| crystal | space group | functional | net spin moment [μB per atom] |
|---|---|---|---|
| NBT | R32 | DFT-HSE06 | 0.00 |
| BiAlSCl₄ | I4̄ | r2SCAN+rVV10 | 0.00 |
| molybdenum dinitride | P6₃/mmc | DFT-r2SCAN | 0.00 |
| TiSiS | I4/mmm | DFT-PBEsol | 0.00 |
| YIrAl | Pnma | DFT-PBE | 0.00 |
| ZrTiTe4 | P2/m | r2SCAN+D4 | 0.00 |
| Sc₃Ru₂Ge₃ | Cmcm | DFT-PBEsol | 0.00 |
| indium telluride chloride | Pnnm | HSE06+D3 | 0.00 |
| LiNi2P2 | I4/mmm | DFT-r2SCAN | 0.00 |
| β-Pb3(PO4)2 | R-3m | r2SCAN+rVV10 | 0.00 |
| SrTl₄ | I4/m | DFT-PBEsol | 0.00 |
| LiScMg₂Sn₂ | P4̄m2 | DFT-r2SCAN | 0.00 |
| BaPtH₆ | R3̄m | DFT-r2SCAN | 0.00 |
| LiHgS | I4/mmm | vdW-DF-cx | 0.00 |
| Cd₃PI₃ | Pmm2 | r2SCAN+rVV10 | 0.00 |
| tantalum(V) oxide | I4̄ | DFT-r2SCAN | 0.00 |